At the HSE06+BSE level, TeO2 (space group Fdd2) (+1.5% shear strain between [100] and [010]) shows a binding energy of the lowest direct exciton of 0.622 eV, an energy of the lowest bright exciton of 4.561 eV and a refractive index at 589 nm with excitons of 2.298. As measured, unstrained TeO2 (P41212) has a refractive index of 2.35.

At the DFT-PBEsol level, RaCaSeTe (space group R3m) shows a volume of 35 Å³ per atom.

According to TASK, monoclinic Be$_{2}$CdS$_{4}$Zn (space group No. 7) has a calculated band gap of 4.4 eV.

At the DFT-HSE06 level, Mg2AuGaSe4 (space group I-42m) (at 2 GPa) shows a change in volume of -3.300 %.